Computed values

1. Na$_{2}$GaAlO$_{4}$ (space group #7): SevenNet-0 (machine-learned potential) atomic volume 13.2 Å^3/atom